formula	symmetry	case	functional	remark	surface energy γ [J/m2]
BaMnIrAs<sub>2</sub> (100)	I-4m2, #119	t<sub>film</sub> = 3.9 Å	hybrid DFT (HSE06)	not the ground state; doubtful: it includes the strain energy of another functional's geometry	0.66
NaMgSb (001)	P4/nmm, #129	t<sub>film</sub> = 7.6 Å	DFT-PBEsol	-	0.23
Zr2TaC2N	P3m1	(11-20) surface, 6.5 Å film	MS-PBEl	doubtful: it includes the strain energy of another functional's geometry	2.88
TiMnSb (001)	P4/nmm, #129	t<sub>film</sub> = 12.1 Å	DFT-PBEsol	-	0.68
Nb<sub>8</sub>In (110)	I4/mmm, #139	t<sub>film</sub> = 13.9 Å	rMS-RPBEl	doubtful: it includes the strain energy of another functional's geometry	2.54
Rb<sub>2</sub>PoCl<sub>6</sub> (101)	I4/m, #87	t<sub>film</sub> = 17.9 Å	DFT (r2SCAN)	-	0.07
Sn3Se4	C2/m	(001) surface, 6.2 Å film	hybrid DFT (HSE06)	doubtful: it includes the strain energy of another functional's geometry	0.34
LuLaO<sub>2</sub> (11-20)	R-3m, #166	t<sub>film</sub> = 6.7 Å	SG4	doubtful: it includes the strain energy of another functional's geometry	1.55
Nb<sub>2</sub>VSi<sub>2</sub> (100)	P4/mbm, #127	t<sub>film</sub> = 13.0 Å	BEEF-vdW	doubtful: it includes the strain energy of another functional's geometry	2.68
ScZrRuGa (110)	P4mm, #99	t<sub>film</sub> = 4.6 Å	hybrid DFT (HSE06)	doubtful: it includes the strain energy of another functional's geometry	1.75
Y5NiAu4	P4/mmm	(101) surface, 10.3 Å film	AM05	doubtful: it includes the strain energy of another functional's geometry	1.48
FePt3Ni4	Immm	(010) surface, 3.7 Å film	DFT-PBEsol	-	2.46
CdHg<sub>2</sub>ZnS<sub>4</sub> (11-20)	P3m1, #156	t<sub>film</sub> = 10.1 Å	GAM	doubtful: it includes the strain energy of another functional's geometry	0.22
SrPt<sub>2</sub>In<sub>2</sub> (110)	C2/m, #12	t<sub>film</sub> = 12.1 Å	BEEF-vdW	doubtful: it includes the strain energy of another functional's geometry	0.79
BaRhPdSb<sub>2</sub> (100)	P4/nmm, #129	t<sub>film</sub> = 7.0 Å	HISS	doubtful: it includes the strain energy of another functional's geometry	0.81
Zr5C2N3	I4/mmm	(110) surface, 6.9 Å film	DFT (r2SCAN)	-	1.60
GdPt<sub>2</sub>Ge<sub>2</sub> (100)	P4/nmm, #129	t<sub>film</sub> = 6.4 Å	DFT-PBEsol	-	1.28
SrCaAg (001)	C2/m, #12	t<sub>film</sub> = 14.5 Å	DFT (r2SCAN)	-	0.56
NbPdSi (110)	Pnma, #62	t<sub>film</sub> = 9.7 Å	HISS	doubtful: it includes the strain energy of another functional's geometry	2.51
Pt<sub>2</sub>PdTe<sub>6</sub> (11-20)	P-31m, #162	t<sub>film</sub> = 10.5 Å	DFT (r2SCAN)	doubtful: the cell, or its vacuum, may be too small for this result	0.54
YPd<sub>3</sub>Au<sub>4</sub> (100)	Immm, #71	t<sub>film</sub> = 5.9 Å	DFT (r2SCAN)	-	1.40
MoAs	P-6m2	(11-20) surface, 6.6 Å film	DFT-PBEsol	-	2.06
Au<sub>2</sub>GaSn<sub>2</sub> (010)	Cmc2<sub>1</sub>, #36	t<sub>film</sub> = 13.0 Å	MACE-MPA-0 (machine-learned potential)	-	0.41
Mg<sub>2</sub>Rh<sub>3</sub>Si (010)	Cmmm, #65	t<sub>film</sub> = 19.0 Å	optB88-vdW	doubtful: it includes the strain energy of another functional's geometry	1.82